DFT-r2SCAN predicts that Au solute in tetragonal Ru2Al3 (space group I4/mmm) (element-rich limits at μi = μi(pure element) or where a vacancy formation energy reaches zero, other compounds neglected) (remark: this method missed its lab check; this route is in doubt) has an equilibrium activation energy of diffusion by Ru vacancies, from its most stable site (Ru-rich) of 5.81 eV, an equilibrium activation energy of diffusion by Al vacancies, from its most stable site (Ru-rich) of 3.20 eV, an equilibrium activation energy of diffusion by Ru vacancies, from its most stable site (Al-rich) of 3.90 eV and an equilibrium activation energy of diffusion by Al vacancies, from its most stable site (Al-rich) of 7.66 eV.